W5Mo3(10-10) surface (R32), d_slab = 4.1 Å; MACE-MPA-0 (machine-learned potential); surface energy γ: 2.96 J/m2
CaMnFeSi2 (I-4m2), substitutional Cr on the Fe site (Cr_Fe), sublattice concentration 1/5; HISS; near-Fermi-level density of states (DOS, window half-width ≈ 0.4 eV): 0.357 states/eV per atom; spin polarisation near the Fermi level: 1.98 %; M_tot per cell: 31.43 μ_B; largest single-site spin moment (m_max): 3.811 μ_B